Computed values

With r2SCAN+rVV10, we obtain for an In dopant on a Se site (In(Se)) in plumboselite (Pb3SeO5) (1 of 4 replaced) a ΔE_sub of 0.59 eV.

With r2SCAN+rVV10, we obtain for a Cu dopant on a Pt site (Cu(Pt)) (next to 4 Co and 8 Fe) in Co1 Fe4 Pt3 (C2/m) (1 of 12 replaced) (remark: doubtful: the cells may differ in a second way, such as a distortion that only some of them made, so their differences needn't come from the stated change) a density of states N(E) averaged over approximately EF ± 0.4 eV of 0.581 states/eV per atom, a spin polarization near EF of -56.37 %, a net spin magnetisation per cell of 60.68 μB and a maximum spin magnetic moment on a single atom of 3.273 μB.

Calculations on a Sr dopant on a Ba site (Sr(Ba)) (8-fold site) in tribarium silicate (I4/mcm) (1 of 12 replaced) with MACE-MPA-0 (machine-learned potential) yield a ΔE_sub of -0.25 eV.

Calculations on a (110)-oriented surface of half-Heusler MnRhSb (t_film = 4.2 Å) with vdW-DF2 yield a net magnetization of 1.31 μB/atom.

Calculations on a neutral Sn-site vacancy (V(Sn)) (next to 1 Si and 3 Sn) in Si5 Sn3 (P3m1) (32 atoms per supercell) with r²SCAN yield a mean outward relaxation of the nearest neighbours around the defect of -0.475 Å and a maximum atomic displacement in the host lattice of 0.576 Å.

Calculations on a Ti dopant on a Hf site (Ti(Hf)) in Al1 Hf4 P1 (I422) (1 of 16 replaced) with HSE06 (remark: doubtful: it includes the strain energy of another functional's geometry) yield a ΔE_sub of 0.28 eV.

Calculations on the (10-10) surface of Sc2ZrO (P63/mmc) (13.6 Å film) with GGA-PBEsol yield a density of states N(E) averaged over approximately EF ± 0.2 eV of 0.940 states/eV per atom.

With GGA-PBEsol, we obtain for Al5 Rh6 Ti1 (Cmmm) an average volume per atom of 13.4 Å3/atom.

Calculations on a Si dopant on an Al site (Si(Al)) (next to 3 Al, 12 Fe and 1 Nb) in Al3 Fe8 Nb1 (P3m1) (1 of 9 replaced) with GGA-PBEsol yield a density of states N(E) averaged over approximately EF ± 0.4 eV of 1.025 states/eV per atom, a spin polarization near EF of 0.12 %, a net spin magnetisation per cell of 28.84 μB and a maximum spin magnetic moment on a single atom of 1.513 μB.

With vdW-DF, we obtain for the (10-11) surface of Ir2PdSn4 (R-3m) (3.6 Å film) (remark: doubtful: it includes the strain energy of another functional's geometry) a γ_surf of 0.92 J m-2.

Calculations on a neutral Pt vacancy in Rb2PtH6 (Fm-3m) (36-atom cell) with DD-RSH-CAM yield a calculated largest energy gap near the Fermi level of 4.742 eV and a calculated HOMO-LUMO gap of 4.742 eV.

Calculations on a (001)-oriented surface of Ge2 La1 Rh1 (Cmcm) (t_film = 8.7 Å) with HSE06 yield an E_vac − EF of 4.02 eV.

Calculations on a Cl dopant on an O site (Cl(O)) (site 1 of 2) in Ge2 O8 Sc1 Ta1 (I-4m2) (1 of 32 replaced) with GGA-PBEsol yield a ΔE_sub of 4.15 eV.

With LDA, we obtain for a (001)-oriented surface of molybdenum disilicide (Pnma) (t_film = 4.2 Å) a density of states N(E) averaged over approximately EF ± 0.2 eV of 0.475 states/eV per atom.

With r²SCAN, we obtain for an As dopant on a Ge site (As(Ge)) in Ge1 Ni7 P2 Sb2 (I4/mmm) (1 of 4 replaced) a density of states N(E) averaged over approximately EF ± 0.4 eV of 0.446 states/eV per atom.

Calculations on a two-dimensional (2D) nanosheet of Pt1 S1 Se1 with AM05 yield a calculated largest energy gap near the Fermi level of 1.573 eV and a calculated HOMO-LUMO gap of 1.573 eV.

Calculations on Cl1 I1 P1 Sb1 Sr4 (P2/m) with r²SCAN yield an electron effective mass m* of 0.40 mₑ.

With LDA, we obtain for a neutral Hg interstitial in Cd3HgSe4 (Pmc21) (32-atom cell, from the pure elements) (remark: doubtful: it includes the strain energy of another functional's geometry) a formation enthalpy of 0.93 eV.

With GGA-PBEsol, we obtain for Ge2 Si1 Sn3 (I-4m2) a VRH shear modulus G of 31.87 GPa, a VRH Young's modulus of 80.14 GPa, an elastic stiffness c11 of 100.9 GPa, an elastic stiffness c12 of 25.25 GPa, an elastic stiffness c13 of 39.47 GPa and an elastic stiffness c33 of 85.18 GPa.

Calculations on a film with its surfaces parallel to the (001) planes of Au2 Bi1 Sn1 (approximately 8 Å in thickness, {10-10}-oriented with respect to the parent hexagonal axes) with r²SCAN yield an E_vac − EF of 4.35 eV.

With r²SCAN, we obtain for an Au dopant on a Ni site (Au(Ni)) (site 3 of 3) in Co1 Ni6 Pd1 (Cmmm) (1 of 24 replaced) a density of states N(E) averaged over approximately EF ± 0.4 eV of 0.975 states/eV per atom, a spin polarization near EF of -70.90 %, a net spin magnetisation per cell of 26.06 μB and a maximum spin magnetic moment on a single atom of 2.009 μB.

With GGA-PBEsol, we obtain for Cu6 Pt1 Zn1 (P4/mmm) a density of states N(E) averaged over approximately EF ± 0.4 eV of 0.286 states/eV per atom.

With r2SCAN+SOC, we obtain for a neutral Al-on-Y antisite (11-fold site) in Y6Ga2Al (P-62m) (27-atom cell) a density of states N(E) averaged over approximately EF ± 0.4 eV of 0.975 states/eV per atom.

With r²SCAN, we obtain for a (110)-oriented surface of Mn1 Rh2 Sc1 (Fm-3m) (t_film = 4.4 Å) a γ_surf of 1.81 J m-2.